Calculated properties

HSE run on GeO8Ti2Zr (P422, #89) (remark: doubtful: it includes the strain energy of another functional's geometry) finished: formation enthalpy = -2.67 eV/atom
HSE run on Bi2FeNb6 (P-62m, #189), (11-20) in-plane biaxial strain of -4.5% finished: calculated energy band gap = 0.00 eV
SCAN run on Al2Au2Ni2TaZr (P3m1, #156) finished: density of states within about 0.2 eV of the Fermi energy = 0.410 states/eV per atom
r²SCAN run on Ge6Mn6Zr (P6/mmm, #191), 120° spin configuration finished: calculated energy band gap = 0.00 eV
HSE run on As2BaNb (R-3m, #166), in the BaNbP2 lattice finished: density of states within about 0.2 eV of the Fermi energy = 0.504 states/eV per atom, ⟨vF⟩ = 4.555 10⁵ m/s
rSCAN run on As4HfNi3PdZr2 (Pm, #6) finished: density of states within about 0.4 eV of the Fermi energy = 0.316 states/eV per atom
GGA-PBEsol run on AlIn6Sb7 (R3m, #160), uniaxially strained by +1.5% along [1-100] finished: strain energy per atom = 1.364 meV per atom, uniaxial stress (tension positive) = 0.878 GPa
r²SCAN run on Mg2PN3 (Cmc21), +2.4% biaxial strain in the (100) plane finished: hole effective mass (harmonic mean over directions) = 1.197 m0, average in-plane normal stress (+ tensile, − compressive) = 7.140 GPa
GGA-PBEsol run on Fe5Ge (P4/mmm, #123) (remark: doubtful: it relaxed to a cell whose proportions differ from the given one's by over 8%) finished: density of states within about 0.2 eV of the Fermi energy = 0.980 states/eV per atom, degree of spin polarisation around EF = 19.48 %, G_Hill = 87.54 GPa, Young's modulus (Voigt–Reuss–Hill average) = 228.1 GPa, elastic modulus C11 = 242.9 GPa, elastic modulus C12 = 140.6 GPa
r²SCAN run on Ti3Rh2Cu2Al (Pmm2), +2.4% biaxial strain in the (001) plane finished: spectral reflectance at 589 nm = 51.16 %, refractive index n (λ = 589 nm) = 3.323, optical extinction coefficient at a wavelength of 589 nm = 2.920, refractive index n (λ = 193 nm) = 1.237, optical extinction coefficient at a wavelength of 193 nm = 2.185
r2SCAN+rVV10 run on SrIr3Ga2 (P6/mmm) (remark: doubtful) finished: density of states within about 0.2 eV of the Fermi energy = 0.466 states/eV per atom
MS0 run on F2FeS6 (P-1, #2), opposite spins on successive (100) layers (remark: doubtful: it includes the strain energy of another functional's geometry) finished: ΔE relative to the FM-initialized calculation = -3.26 meV per Fe atom